Calculations on Cs2NiPdF6 in Fm-3m, No. 225 with r2SCAN+U yield a net magnetic moment μ of 0.00 μ_B/atom.